First-principles data

* Ca2Ni4InSi3 (space group P-4m2), neutral Si vacancy (4-fold site), 30-atom cell: PBEsol N(E) within ~0.4 eV of E<sub>F</sub> 0.585 states/eV per atom
* Co2Si (space group Pnma), Mn substituting for Co (site 1 of 2), 1 in 16: PBEsol N(E) within ~0.4 eV of E<sub>F</sub> 0.928 states/eV per atom, near-E<sub>F</sub> spin polarization -2.31 %, total magnetic moment per cell 6.009 Bohr magnetons, largest on-site spin moment 2.414 Bohr magnetons
* Ni<sub>2</sub>AlGe<sub>3</sub> (space group C222<sub>1</sub>): LDA N(E) within ~0.4 eV of E<sub>F</sub> 0.277 states/eV per atom
* AuIn<sub>2</sub> (space group Fm-3m): HSE06 (remark: doubtful) N(E) within ~0.4 eV of E<sub>F</sub> 0.275 states/eV per atom
* Nb<sub>5</sub>Si<sub>3</sub> (space group P6<sub>3</sub>/mcm), Bi<sub>Si</sub> center, substitution level 1/12: LDA N(E) within ~0.4 eV of E<sub>F</sub> 0.625 states/eV per atom
* V<sub>3</sub>MoRu<sub>12</sub> (space group Imm2): HSE06 (remark: doubtful: the cells may differ in a second way, such as a distortion that only some of them made, so their differences needn't come from the stated change) N(E) within ~0.4 eV of E<sub>F</sub> 0.853 states/eV per atom
* Ba2CuPoO6 (space group Fm-3m), neutral Cu-on-Po antisite, 40-atom cell: r2SCAN+D3(BJ) N(E) within ~0.4 eV of E<sub>F</sub> 0.375 states/eV per atom
* PtCoO<sub>2</sub> delafossite, Nb<sub>Co</sub> center, substitution level 1/7: BEEF-vdW (remark: doubtful) N(E) within ~0.4 eV of E<sub>F</sub> 0.469 states/eV per atom, near-E<sub>F</sub> spin polarization 24.32 %, total magnetic moment per cell 1.841 Bohr magnetons